Computed values

| crystal | symmetry | case | theory | result |
|---|---|---|---|---|
| FeRh4AuGa2 | P4/mmm | biaxial ε∥ = +3%, (001) plane | PBEsol+DMFT | largest long-lived d-shell local moment in the paramagnetic state 2.963 Bohr magnetons; maximum instantaneous local moment of a d shell 3.102 Bohr magnetons |
| Cd3BN3 | P4/mmm | - | DFT (PBEsol) | lowest zone-center optical phonon frequency (negative if imaginary) 49.05 cm-1 |
| C11H6ClO3P | P-1 | - | PBEsol+D3 | calculated minimum direct energy gap 2.563 eV |
| CaYSe2 | Fd-3m | - | PET-OMat-S (machine-learned potential) | bulk modulus 59 GPa |
| IrPt4Ag3 | P3m1 | under biaxial strain of +1.5% in the (0001) plane, other dimensions fixed | DFT (r2SCAN) | average DOS within approximately ±0.2 eV of the Fermi level 0.965 states/eV per atom; spin polarization near the Fermi level -12.13 % |
| stannite-type CuMn2InSe4 | I-42m | +1% axial strain along [110] at fixed cross-section | r2SCAN+rVV10 | directional harmonic mean hole mass ⟨1/mh*⟩⁻¹ 1.547 m0; highest spin magnetic moment among all atomic sites 4.344 Bohr magnetons; strain-induced change in total energy 0.648 meV atom⁻¹; uniaxial stress (tension positive) 0.858 GPa |
| Fe3Si2 | R-3m | biaxial ε∥ = -1.5%, (0001) plane | DFT (PBEsol) | V/N 12 Å³/atom |
| Ca3Fe2O6 | R-3c | - | DFT (r2SCAN) | V/N 11 Å³/atom |